Calculated properties

| formula | symmetry | method | result |
|---|---|---|---|
| Na$_3$PaSn$_2$Se$_6$ | #12 | r2SCAN+rVV10 | electron density-of-states effective mass 21 m0; effective density of states for electrons at T = 300 K 2.4e+21 cm^-3; splitting between the lowest and second-lowest conduction bands 0.08 eV; effective mass of holes 0.72 m0; hole DOS mass m$_{dh}$ 2.6 m0; N$_V$ (300 K) 1e+20 cm^-3 |
| Zr3Pd4Bi2Sb2 | I-42m | r2SCAN | electron density-of-states effective mass 0.39 m0; effective density of states for electrons at T = 300 K 6.2e+18 cm^-3; splitting between the lowest and second-lowest conduction bands 0.16 eV; effective mass of holes 0.56 m0; hole DOS mass m$_{dh}$ 1.7 m0; N$_V$ (300 K) 5.4e+19 cm^-3 |
| AgMoO$_2$(PO$_4$) | #14 | r2SCAN | electron density-of-states effective mass 7.2 m0; effective density of states for electrons at T = 300 K 4.9e+20 cm^-3; splitting between the lowest and second-lowest conduction bands 0.00 eV; effective mass of holes 6.8 m0; hole DOS mass m$_{dh}$ 7.6 m0; N$_V$ (300 K) 5.2e+20 cm^-3 |
| Cs$_3$Fe$_2$Cl$_9$ | #164 | r2SCAN+U+rVV10 | electron density-of-states effective mass 6.1 m0; effective density of states for electrons at T = 300 K 3.8e+20 cm^-3; spacing of the two lowest conduction bands in the spin channel of the CBM 0.04 eV; effective mass of holes 2.8 m0; hole DOS mass m$_{dh}$ 7.0 m0; N$_V$ (300 K) 4.6e+20 cm^-3 |
| Au(O$_2$)F$_4$ | #2 | r2SCAN+rVV10 | electron density-of-states effective mass 2.8 m0; effective density of states for electrons at T = 300 K 1.2e+20 cm^-3; spacing of the two lowest conduction bands in the spin channel of the CBM 2.62 eV; E$_{CBM}$(opposite spin) − E$_{CBM}$ 1.11 eV; effective mass of holes 2.7 m0; hole DOS mass m$_{dh}$ 5.0 m0 |
| Ca2Ru2O7 | Fd-3m | r2SCAN | electron density-of-states effective mass 2.5 m0; effective density of states for electrons at T = 300 K 1e+20 cm^-3; spacing of the two lowest conduction bands in the spin channel of the CBM 0.00 eV; effective mass of holes 3.1 m0; hole DOS mass m$_{dh}$ 5.1 m0; N$_V$ (300 K) 2.9e+20 cm^-3 |
| monoclinic barium indium fluoride BaInF5 | C2/c | r2SCAN | electron density-of-states effective mass 0.64 m0; effective density of states for electrons at T = 300 K 1.3e+19 cm^-3; splitting between the lowest and second-lowest conduction bands 2.13 eV; effective mass of holes 2.2 m0; hole DOS mass m$_{dh}$ 7.6 m0; N$_V$ (300 K) 5.2e+20 cm^-3 |
| C$_{15}$H$_{12}$FN$_3$O$_2$ | #2 | r2SCAN+rVV10 | electron density-of-states effective mass 7.6 m0; effective density of states for electrons at T = 300 K 5.3e+20 cm^-3; splitting between the lowest and second-lowest conduction bands 0.05 eV; effective mass of holes 13 m0; hole DOS mass m$_{dh}$ 8.2 m0; N$_V$ (300 K) 5.9e+20 cm^-3 |
| Cs3La2TbTe6 | C2/m | r2SCAN+rVV10 | electron density-of-states effective mass 1.3 m0; effective density of states for electrons at T = 300 K 3.7e+19 cm^-3; splitting between the lowest and second-lowest conduction bands 0.24 eV; effective mass of holes 0.74 m0; hole DOS mass m$_{dh}$ 1.4 m0; N$_V$ (300 K) 4e+19 cm^-3 |
| NbP$_4$O$_{12}$ | #15 | r2SCAN | electron density-of-states effective mass 13 m0; effective density of states for electrons at T = 300 K 1.2e+21 cm^-3; spacing of the two lowest conduction bands in the spin channel of the CBM 0.08 eV; hole DOS mass m$_{dh}$ 26 m0; N$_V$ (300 K) 3.3e+21 cm^-3; spacing between the uppermost valence band and the next one of like spin 2.58 eV |
| Na$_8$Cu$_5$O$_{10}$ | #8 | r2SCAN | electron density-of-states effective mass 2.2 m0; effective density of states for electrons at T = 300 K 8.2e+19 cm^-3; spacing of the two lowest conduction bands in the spin channel of the CBM 0.17 eV; effective mass of holes 17 m0; hole DOS mass m$_{dh}$ 18 m0; N$_V$ (300 K) 2e+21 cm^-3 |
| (NH4)2PdBr6 | Fm-3m | r2SCAN+rVV10 | electron density-of-states effective mass 0.83 m0; effective density of states for electrons at T = 300 K 1.9e+19 cm^-3; splitting between the lowest and second-lowest conduction bands 1.12 eV; effective mass of holes 1.3 m0; hole DOS mass m$_{dh}$ 5.8 m0; N$_V$ (300 K) 3.5e+20 cm^-3 |
| YAgP$_2$S$_6$ | #163 | r2SCAN+rVV10 | electron density-of-states effective mass 5.0 m0; effective density of states for electrons at T = 300 K 2.8e+20 cm^-3; splitting between the lowest and second-lowest conduction bands 0.00 eV; effective mass of holes 2.7 m0; hole DOS mass m$_{dh}$ 6.9 m0; N$_V$ (300 K) 4.6e+20 cm^-3 |
| Ba2Sn3S8 | C2/m | r2SCAN+rVV10 | electron density-of-states effective mass 0.37 m0; effective density of states for electrons at T = 300 K 5.7e+18 cm^-3; splitting between the lowest and second-lowest conduction bands 0.53 eV; effective mass of holes 2.5 m0; hole DOS mass m$_{dh}$ 7.3 m0; N$_V$ (300 K) 5e+20 cm^-3 |
| LiBiHfS4 | Imma | r2SCAN | electron density-of-states effective mass 2.0 m0; effective density of states for electrons at T = 300 K 7e+19 cm^-3; splitting between the lowest and second-lowest conduction bands 0.59 eV; effective mass of holes 0.47 m0; hole DOS mass m$_{dh}$ 0.48 m0; N$_V$ (300 K) 8.4e+18 cm^-3 |
| Cs$_2$InBr$_5$ | #107 | r2SCAN+rVV10 | electron density-of-states effective mass 0.50 m0; effective density of states for electrons at T = 300 K 8.9e+18 cm^-3; splitting between the lowest and second-lowest conduction bands 1.88 eV; effective mass of holes 2.8 m0; hole DOS mass m$_{dh}$ 6.7 m0; N$_V$ (300 K) 4.3e+20 cm^-3 |
| K2LiTiP2 | Ibam | r2SCAN | electron density-of-states effective mass 3.9 m0; effective density of states for electrons at T = 300 K 1.9e+20 cm^-3; spacing of the two lowest conduction bands in the spin channel of the CBM 0.27 eV; effective mass of holes 8.1 m0; hole DOS mass m$_{dh}$ 11 m0; N$_V$ (300 K) 9.5e+20 cm^-3 |
| NaCr$_3$V$_2$Se$_8$ | #12 | r2SCAN | electron density-of-states effective mass 0.78 m0; effective density of states for electrons at T = 300 K 1.7e+19 cm^-3; spacing of the two lowest conduction bands in the spin channel of the CBM 0.20 eV; E$_{CBM}$(opposite spin) − E$_{CBM}$ 0.62 eV; effective mass of holes 1.7 m0; hole DOS mass m$_{dh}$ 2.6 m0 |
| LaTaRh$_2$Sb$_2$ | #31 | r2SCAN | electron density-of-states effective mass 0.86 m0; effective density of states for electrons at T = 300 K 2e+19 cm^-3; splitting between the lowest and second-lowest conduction bands 0.00 eV; effective mass of holes 1.5 m0; hole DOS mass m$_{dh}$ 2.5 m0; N$_V$ (300 K) 1e+20 cm^-3 |
| monoclinic sodium lead hafnium telluride Na2PbHfTe4 | P2/m | r2SCAN+rVV10 | electron density-of-states effective mass 1.4 m0; effective density of states for electrons at T = 300 K 4.4e+19 cm^-3; splitting between the lowest and second-lowest conduction bands 1.13 eV; effective mass of holes 0.50 m0; hole DOS mass m$_{dh}$ 0.62 m0; N$_V$ (300 K) 1.2e+19 cm^-3 |
| LiIn$_2$PuBr$_6$ | #148 | r2SCAN+rVV10 | electron density-of-states effective mass 8.1 m0; effective density of states for electrons at T = 300 K 5.8e+20 cm^-3; spacing of the two lowest conduction bands in the spin channel of the CBM 0.00 eV; E$_{CBM}$(opposite spin) − E$_{CBM}$ 1.51 eV; hole DOS mass m$_{dh}$ 19 m0; N$_V$ (300 K) 2.1e+21 cm^-3 |
| SrN2 | P42/mnm | r2SCAN | electron density-of-states effective mass 3.2 m0; effective density of states for electrons at T = 300 K 1.4e+20 cm^-3; spacing of the two lowest conduction bands in the spin channel of the CBM 0.09 eV; effective mass of holes 2.0 m0; hole DOS mass m$_{dh}$ 6.1 m0; N$_V$ (300 K) 3.8e+20 cm^-3 |
| mercury(I) bromide (HgBr) | #139 | r2SCAN+rVV10 | electron density-of-states effective mass 0.78 m0; effective density of states for electrons at T = 300 K 1.7e+19 cm^-3; splitting between the lowest and second-lowest conduction bands 4.10 eV; effective mass of holes 0.87 m0; hole DOS mass m$_{dh}$ 3.8 m0; N$_V$ (300 K) 1.9e+20 cm^-3 |
| FeSbF$_4$ | #12 | r2SCAN+U | electron density-of-states effective mass 2.2 m0; effective density of states for electrons at T = 300 K 8.4e+19 cm^-3; spacing of the two lowest conduction bands in the spin channel of the CBM 2.22 eV; effective mass of holes 0.31 m0; hole DOS mass m$_{dh}$ 2.6 m0; N$_V$ (300 K) 1.1e+20 cm^-3 |